Calculated properties

Formula  Space group  Method  Density of states N(E) averaged over approximately EF ± 0.2 eV [states/eV per atom]
Ta3Hf2W3  #71  HSE06  0.681